Computed values

When Ni6Cu2Sn4BiSb [P1] is calculated with PBEsol, the near-Fermi-level density of states (DOS, window half-width ≈ 0.4 eV) is 0.477 states/eV per atom.